We ran DFT-r2SCAN on an In atom (neighbours O at 2.09, 2.12, 2.21, 2.33 and 2.45 Å; H at 1.85 Å; nearest metal Zn at 3.10 Å; 1.85 Å from the defect) at interstitial H (charge -1; as H on metal; nearest metals In at 1.9 Å, In at 1.9 Å, Zn at 2.3 Å, In at 2.7 Å and Ga at 3.3 Å) in amorphous mixed oxide of indium, gallium and zinc in the atomic proportions 3:2:1 (remark: not checked against measurements; a learned potential made the glass; usually not the lowest form at this charge; without the cell's charged background, about 0.2 eV higher per unit of positive charge; with the core hole its sign may differ) and found that its initial-state contribution to the In 1s binding energy shift from the average over In atoms in the defect-free film is 0.49 eV and its initial-state contribution to the In 1s binding energy shift, referenced to the same atom with no defect present is 0.37 eV.